First-principles data

With DFT-LDA, we obtain for a Br atom occupying a S lattice site (site 3 of 3) in a sheet of N2S3Cl2 (1 of 15 replaced) a total spin magnetic moment of the cell of 1 μ_B and a max. atomic spin moment ms of 0.270 μ_B.
With r2SCAN+SOC, we obtain for a neutral Pt vacancy defect in ZnNiPtTi (I-4m2, No. 119) (32-atom supercell) (remark: doubtful: the average over energy may be far from the value at the Fermi level itself, and can even change the other way) an electronic DOS in a window of about ±0.4 eV centered on the Fermi energy of 0.504 states/eV per atom.
Calculations on the (101) facet of WNb4Si3 (I4/mcm, No. 140) (9.0 Å thin film) with PET-OMat-S (machine-learned potential) yield an E_surf of 2.27 J m-2.
Calculations on Cd substituting for Al in Fe2AlB2 (P4/mbm) (1 in 6) with mBEEF (remark: doubtful: it includes the strain energy of another functional's geometry) yield a substitution energy of 3.46 eV.
With r2SCAN meta-GGA, we obtain for a La atom occupying a Sr lattice site in Ga4YSr (I-4m2, No. 119) (1 of 5 replaced) a substitution energy of -0.86 eV.
Calculations on a neutral Ta vacancy defect in ZnCoRhTa (I-4m2, No. 119) (32-atom supercell) with r2SCAN meta-GGA yield an electronic DOS in a window of about ±0.4 eV centered on the Fermi energy of 0.497 states/eV per atom.
When Mn2N (orthorhombic, Pbcn) is measured, the ordered moment is 1.6 μB (for Mn, 120 K). With HSE06 hybrid DFT, we obtain for Mn2N (P-31m) a max. atomic spin moment ms of 3.179 μ_B.
With PET-OMAD-S (machine-learned potential), we obtain for Ru4WTi5 (P4/mmm, No. 123) a compression modulus of 201 GPa.
Calculations on A15 AlNb3 (Pm-3n, No. 223) with GGA-PBEsol yield an electronic DOS in a window of about ±0.4 eV centered on the Fermi energy of 1.264 states/eV per atom.
With DFT-LDA, we obtain for a Si atom occupying an As lattice site in Sb2AsS2 (C2/m, No. 12) (1 of 6 replaced) a substitution energy of 0.92 eV.
Calculations on Ga5Sb3Se3 (Pmm2, No. 25) with r2SCAN meta-GGA yield a cell volume per atom of 28.1 Å3/atom.
Calculations on VTi2ScO6 (R3, No. 146) with r2SCAN meta-GGA yield a max. atomic spin moment ms of 2.099 μ_B.
Calculations on a Sb atom occupying a Ge lattice site (site 1 of 2) in Y8Ge5Te (I-4, No. 82) (1 of 10 replaced) with TM yield an electronic DOS in a window of about ±0.4 eV centered on the Fermi energy of 0.723 states/eV per atom.
Calculations on the (100) facet of Cu2ZrSi2 (I4/mmm, No. 139) (11.2 Å thin film) with MVS yield an electronic DOS in a window of about ±0.2 eV centered on the Fermi energy of 0.416 states/eV per atom.
With r2SCAN+SOC, we obtain for the (11-20) facet of RhLa2Se (R-3m, No. 166) (4.1 Å thin film) (remark: doubtful: it includes the strain energy of another functional's geometry) an E_surf of 0.84 J m-2.
Calculations on Sn6Se5 (C2/m, No. 12) with r2SCAN meta-GGA yield a theoretical density of 6.078 g/cc, a mean nearest-neighbor separation of 2.832 Å, a lattice parameter a of 7.098 Å, a unit-cell edge length b of 13.20 Å, a c-axis lattice parameter of 7.016 Å and a cell angle beta (conventional cell) of 113.0 °.
With PBEsol+DMFT, we obtain for Cu6Ag2RhNi3 (I4mm, No. 107) a calculated band gap of 0.00 eV.
Calculations on the (100) facet of HfGeTe (P4/nmm, No. 129) (7.7 Å thin film) with rev-vdW-DF2 yield a work function Φ of 4.49 eV.
When Y2O3 (Ia-3) is measured, the electron affinity is 1.84 eV. With EV93, we obtain for the (001) surface of Gd2S3-type Y2O3 (Pnma) (19.2 Å film) a CBM depth below vacuum of 1.55 eV.
As measured, RhTaP (Pnma) has a band gap of 0 eV (C37 (Co2Si type), a metal, no gap). With HSE06 hybrid DFT, we obtain for RhTaP (Pnma, No. 62) a calculated band gap of 0.00 eV.
Calculations on a Bi atom occupying a Se lattice site in Pb5Se2Te3 (Immm, No. 71) (1 of 6 replaced) with DFT-LDA yield a calculated energy gap between occupied and unoccupied states of 0.000 eV.
With GGA-PBEsol, we obtain for a neutral K vacancy defect in Cd2KRbAs2 (P4mm, No. 99) (24-atom supercell) a calculated largest gap near EF of 0.251 eV and a calculated energy gap between occupied and unoccupied states of 0.000 eV.
Calculations on Pb substituting for Al in ScAu2Al (Fm-3m) (1 in 8) with HSE06 hybrid DFT yield an electronic DOS in a window of about ±0.4 eV centered on the Fermi energy of 0.306 states/eV per atom.
Calculations on a Pd atom occupying a Pt lattice site (site 1 of 3) in Pt2BaP3 (P2_1/c, No. 14) (1 of 8 replaced) with GGA-PBEsol yield a substitution energy of 0.48 eV.